Calculated properties

Q: What does HISS give for an N vacancy near the interface of Si2N2O on Si(001) (0.2 Å into the Si from interface 1, at a site bonded to 3 Si, Fermi level at the VBM of Si, against N2 molecules) (remark: one site in one model; not checked against measurements)?
A: The formation energy (q = 0) is 4.17 eV and the formation energy (q = -1) is 5.24 eV.